DFT results

## Sn5HgSe6 (space group C2/m, monoclinic), bismuth atom occupying a tin lattice site (BiSn) (site 1 of 3), on 1 of 15 sublattice sites
DFT (PBEsol) results
density of states within about 0.4 eV of the Fermi energy: 0.285 states/eV per atom

## Ni2B (space group I4/mcm, tetragonal), beryllium atom occupying a nickel lattice site (BeNi), on 1 of 16 sublattice sites
r2SCAN+rVV10 results
density of states within about 0.4 eV of the Fermi energy: 0.553 states/eV per atom

## TiIr2Cu (space group P4/mmm, tetragonal), neutral iridium vacancy defect (VIr), 32-atom simulation cell
DFT (PBEsol) results
density of states within about 0.4 eV of the Fermi energy: 0.686 states/eV per atom

## Hf5Te4 (space group I4/m, tetragonal), platinum atom occupying a hafnium lattice site (PtHf) (12-fold site), doped with 6.67% platinum
DFT (PBEsol) results
density of states within about 0.4 eV of the Fermi energy: 0.548 states/eV per atom

## D03-ordered Fe3Al
DFT-LDA results
density of states within about 0.4 eV of the Fermi energy: 1.145 states/eV per atom
DOS spin polarization near EF: -20.90 %
maximum atom-resolved spin moment: 2.313 Bohr magnetons
expt.: ordered moment = 1.46 μB (for Fe, Fe II site, average)

## PtAg2Cu3 (space group Pmmm, orthorhombic), zinc atom occupying a silver lattice site (ZnAg), on 1 of 12 sublattice sites
r2SCAN meta-GGA results
density of states within about 0.4 eV of the Fermi energy: 0.309 states/eV per atom

## CuO (space group P42/mmc)
HSE06 hybrid DFT results
density of states within about 0.4 eV of the Fermi energy: 0.388 states/eV per atom

## L12-ordered CrPt3, rhodium atom occupying a chromium lattice site (RhCr), on 1 of 8 sublattice sites
OFR2 results
remark: doubtful
density of states within about 0.4 eV of the Fermi energy: 1.213 states/eV per atom
DOS spin polarization near EF: 41.56 %
M_tot per cell: 17.89 Bohr magnetons
maximum atom-resolved spin moment: 2.952 Bohr magnetons

## LaCoIn5 (space group P4/mmm, tetragonal), zirconium atom occupying a lanthanum lattice site (ZrLa), on 1 of 4 sublattice sites
vdW-DF-cx results
density of states within about 0.4 eV of the Fermi energy: 0.482 states/eV per atom

## Ba2Ag3GaAl4 (space group C222, orthorhombic), calcium atom occupying a barium lattice site (CaBa), on 1 of 6 sublattice sites
HSE06 hybrid DFT results
density of states within about 0.4 eV of the Fermi energy: 0.442 states/eV per atom

## Ga3AlNAs3 (space group Pmm2, orthorhombic), cadmium atom occupying a gallium lattice site (CdGa) (site 3 of 3), on 1 of 12 sublattice sites
DFT (PBEsol) results
density of states within about 0.4 eV of the Fermi energy: 0.138 states/eV per atom

## Ba2IrAgN (space group P4/mmm), neutral N vacancy, 30-atom cell
optB88-vdW results
density of states within about 0.4 eV of the Fermi energy: 0.465 states/eV per atom